First-principles data

Crystal  Symmetry  Method  Remark  Result
Cs3Ag2ZnF9  P4/mmm  r2SCAN meta-GGA  -  colour CIELAB (L*) 29; colour CIELAB (a*) 37; colour CIELAB (b*) 39; colour CIELAB (C*) 54
trigonal scandium tin carbide Sc9Sn3C2  P-3m1, No. 164  r2SCAN meta-GGA  metallic, and in good metals electrons carry most of the heat  bulk over shear modulus 1.65; longitudinal sound speed 5.87 km/s; transverse sound speed 3.40 km/s; mean sound speed 3.77 km/s; Debye temperature 414 K; minimum lattice thermal conductivity 0.96 W/(m K)